Simulation summary

Q: What does SevenNet-l3i5 (machine-learned potential) give for the (100) surface of HfGeTe [P4/nmm] (3.8 Å film)?
A: The surface energy is 0.62 J/m2.